formula & space group & system & theory & remark & result & measured \\
\hline
AuGa & Pnma & (001) surface, 6.5 Å film & DFT-PBE & - & surface energy 0.68 J/m² & - \\
TeSe5 & C2 & (100) surface, 5.3 Å film & PBE0@PBE & - & ionization energy 6.48 eV & - \\
CuGaSSe & Cc & Br substituting for S, under +0.75% of biaxial strain in the (001) plane ({001} on the underlying tetragonal axes), 1 in 8 & DFT-PBE & - & computed widest gap near the Fermi level 0.224 eV; computed gap between filled and empty levels 0.000 eV & undoped CuGaSSe (I-42d): optical gap 1.92 eV (temperature not clearly stated, probably 77 K, absorption) \\
1T-Li$_2$MnO$_2$ & - & (0001) surface plane, 20.9 Å film & PW91 & doubtful: it includes the strain energy of another functional's geometry & surface energy 0.47 J/m² & - \\